{"compound": "YPd5Al", "space_group": "P4/mmm", "method": "HSE12s", "density of states within about 0.4 eV of the Fermi level [states/eV per atom]": 0.232}
{"compound": "Ga2AlPSb2", "space_group": "I-4m2", "system": "neutral Sb(Ga) center, 30-atom cell, from the pure elements", "method": "DFT (PBEsol)", "defect formation energy [eV]": 1.39}
{"compound": "Pd3In", "space_group": "Pm-3m", "system": "Cd(Pd) center, 1 in 24", "method": "DFT (PBEsol)", "substitution energy [eV]": -0.49}
{"compound": "K2SiP2", "space_group": "Ibam", "system": "In(Si) center, 1 in 6", "method": "DFT (PBEsol)", "substitution energy [eV]": 1.32}
{"compound": "Y4ZnAl3", "space_group": "P4/mmm", "system": "(110) surface, 12.4 Å film", "method": "hybrid DFT (HSE06)", "calculated band gap [eV]": 0.00}
{"compound": "Mg3Ga", "system": "(111) surface slab, about 12 Å thick, with Al for the outermost Ga", "method": "SCAN+rVV10", "remark": "doubtful", "density of states within about 0.2 eV of the Fermi level [states/eV per atom]": 0.365}
{"compound": "FeRh2Se4", "space_group": "P-1", "method": "PBE0", "remark": "doubtful", "calculated widest gap near the Fermi level [eV]": 1.319, "calculated gap between filled and empty levels [eV]": 1.319}
{"compound": "InGaS2", "space_group": "I4/mcm", "system": "Cd(Ga) center, 1 in 8", "method": "PET-OMat-S (machine-learned potential)", "substitution energy [eV]": 0.81}
{"compound": "Co2NiCu (11-20) surface", "space_group": "P3m1", "system": "7.4 Å film", "method": "DFT (r2SCAN)", "surface energy [J/m²]": 2.36}
{"compound": "FePt3", "space_group": "P4/mmm", "system": "Mg substituting for Pt (site 2 of 2), 1 in 24", "method": "DFT (r2SCAN)", "density of states within about 0.4 eV of the Fermi level [states/eV per atom]": 0.670, "net spin moment of the cell [μB]": 0.060, "largest spin moment on one atom [μB]": 3.623}
{"compound": "Ga3Al2As5 (100) surface", "space_group": "I-4m2", "system": "6.0 Å film", "method": "DFT (r2SCAN)", "ionization potential [eV]": 5.40}
{"compound": "SnGeTe3", "space_group": "Ima2", "method": "DFT (LDA)", "density of states within about 0.2 eV of the Fermi level [states/eV per atom]": 0.390, "shear modulus (Hill average) [GPa]": 17.37, "Young's modulus (Hill average) [GPa]": 44.32, "Poisson's ratio (Hill average)": 0.276, "longitudinal speed of sound in a polycrystal [km/s]": 3.004, "transverse speed of sound in a polycrystal [km/s]": 1.672}